Computed values

formula; case; theory; remark; core-level Cu 2p3/2 binding energy (from the Fermi level, calibrated to one measured line) [eV]; core-level Cu 2p3/2 binding-energy shift (relative to the substrate's own line) [eV]
bare Cu(110); "surface Cu atom (bonded to 7 Cu, and to Cl and Mo of the adsorbate; level with the adsorbate-free surface's top heavy atom) beside the adsorbed product of the step MoO2Cl2 → MoO2Cl* + Cl*, coverage 0.93 per nm²"; PBEsol ΔSCF on r²SCAN+rVV10 geometries; "its lab check passed, but had no case like this; not fully relaxed in its magnetic state; the product may have lower forms"; 932.75; -0.06